Calculated properties

compound, symmetry, functional, result
SrCaPdSi3, "Fmmm, orthorhombic", DFT (r2SCAN), absorption of a small sphere in water (400 to 700 nm) 14 μm²/μm³; absorption of a small sphere in water (700 to 1350 nm) 8.2 μm²/μm³
Cs3LiPu2Br9, "P-3m1, trigonal", r2SCAN+U, magnetic moment 0.73 μB per atom
Li2Pb3NpS6, C2/m, r2SCAN shifted to the HSE06 gap, refractive index at long wavelengths 2.74; electronic permittivity 7.52; refractive index at 589 nm 3.04; birefringence at long wavelengths 0.152; birefringence at 589 nm 0.223; onset of direct absorption at 1 per μm 2.22 eV
rhombohedral caesium germanium chloride, -, r2SCAN+rVV10, electron mass (in the ab plane) 0.55 m_e; electron mass (along c) 0.55 m_e